First-principles data

According to r2SCAN ΔSCF on r2SCAN+rVV10 geometries, a C atom (bonded to 2 H, C and Zn; one of 2 alike) of intact adsorbed ZnEt2 on bare Cu(111) (coverage 0.67 per nm²) (remark: its lab check passed, but had no case like this; at best metastable, as a reacted form is lower) has a binding energy of the C 1s photoemission line (zero at the Fermi level, calibrated using one measured line) of 282.95 eV.